DFT (PBEsol) gives the band of the symmetric Hf-O stretch of O bonded to C and Hf (mixed with the O-C stretch of CH3 bonded to O; one mode per cell) at the reacting site after the step O-Hf(OMe)3* + H2O → O-Hf(OH)(OMe)2* + MeOH (earlier: Hf(OMe)4 monomer binds at O-H and loses OMe as MeOH) on hydroxylated (101) face of α-cristobalite SiO₂ with 4.9 OH nm⁻² present as single silanols (1.6 nm² cell) (remark: not checked against measurements; the product may have lower forms; less sure, as it couples to atoms that were held) an IR intensity per cell with the field normal to the surface of 14 km/mol. DFT (PBEsol) gives the band of the Si-Cl stretch of Cl bonded to Si (mixed with the antisymmetric Si-C stretch of C bonded to four Si; 2 modes per cell) at the reacting site after the step SiH2Cl2(g) → SiH2Cl* + Cl* (at the two atoms of one dimer (bare Si and bare C)) on otherwise H-covered Si(001)-2×1 (2.4 nm² cell) (remark: not checked against measurements; the product may have lower forms; less sure, as it couples to atoms that were held; rough, from few k-points) an in-plane infrared intensity I_x + I_y per cell of 25 km/mol.